Computed values

magnesium tin phosphide (MgSnP2) [I-42d, #122]
functional: r2SCAN+rVV10
shear modulus: 29 GPa
Young's modulus: 75 GPa

LiAlSi2As4 [Pc, #7]
functional: r2SCAN meta-GGA
shear modulus: 37 GPa
Young's modulus: 92 GPa

ordered TlBr0.25Cl0.75 [Im-3m, #229]
functional: r2SCAN+rVV10
shear modulus: 13 GPa
Young's modulus: 34 GPa

Ti5Mo2Zn2C6 [R3m]
functional: r2SCAN meta-GGA
shear modulus: 130 GPa
Young's modulus: 322 GPa

ordered CaHf0.5Zr0.5N2 [P2/m, #10]
functional: r2SCAN meta-GGA
shear modulus: 137 GPa
Young's modulus: 327 GPa

rubidium manganese zinc arsenide (RbMnZnAs2) [P4_2/mmc, #131]
functional: r2SCAN meta-GGA
shear modulus: 21 GPa
Young's modulus: 51 GPa

Hf3Sn2C2 [P-3m1]
functional: r2SCAN meta-GGA
shear modulus: 88 GPa
Young's modulus: 218 GPa

Sr-La-Pd compound Sr5La2Pd17 [P3m1, #156]
functional: r2SCAN meta-GGA
shear modulus: 37 GPa
Young's modulus: 99 GPa

Zr2Si2SbTe [P4mm, #99]
functional: r2SCAN meta-GGA
shear modulus: 70 GPa
Young's modulus: 171 GPa

iridium silicide (IrSi2) [Cmce, #64]
functional: r2SCAN meta-GGA
shear modulus: 96 GPa
Young's modulus: 250 GPa

scandium zirconium carbide (ScZrC) [R-3m, #166]
functional: r2SCAN meta-GGA
shear modulus: 68 GPa
Young's modulus: 170 GPa

ordered AlSb0.375As0.625 [P-42m, #111]
functional: r2SCAN+rVV10
shear modulus: 39 GPa
Young's modulus: 98 GPa

ordered Cd0.25Zn0.75Te [P-43m, #215]
functional: r2SCAN+rVV10
shear modulus: 21 GPa
Young's modulus: 55 GPa

barium tantalum nitride (Ba2TaN3) [C2/c, #15]
functional: r2SCAN meta-GGA
shear modulus: 31 GPa
Young's modulus: 81 GPa

Ca5Cu2Ga2As4S2 [R3m]
functional: r2SCAN+rVV10
shear modulus: 46 GPa
Young's modulus: 113 GPa

titanium tungsten nitride (Ti4WN5) [I4/m, #87]
functional: r2SCAN meta-GGA
shear modulus: 178 GPa
Young's modulus: 448 GPa

Rb5Mo4AsO16 [P-1, #2]
functional: r2SCAN meta-GGA
shear modulus: 12 GPa
Young's modulus: 31 GPa

LaScHf2N4 [R-3m]
functional: r2SCAN meta-GGA
shear modulus: 154 GPa
Young's modulus: 370 GPa

titanium tungsten carbide (TiW4C5) [P-6m2, #187]
functional: r2SCAN meta-GGA
shear modulus: 272 GPa
Young's modulus: 658 GPa

Co-Pt compound Co5Pt7 [Cm, #8]
functional: r2SCAN meta-GGA
shear modulus: 86 GPa
Young's modulus: 229 GPa

ordered Cs0.5K0.5Al3O2N2 [C222, #21]
functional: r2SCAN+rVV10
shear modulus: 63 GPa
Young's modulus: 163 GPa

NbPd3 [Pmmn]
functional: r2SCAN meta-GGA
shear modulus: 73 GPa
Young's modulus: 196 GPa

SbTe5 [C2, #5]
functional: r2SCAN+D4
shear modulus: 10 GPa
Young's modulus: 25 GPa

LaSb3O9 [P2_1/m, #11]
functional: r2SCAN meta-GGA
shear modulus: 85 GPa
Young's modulus: 212 GPa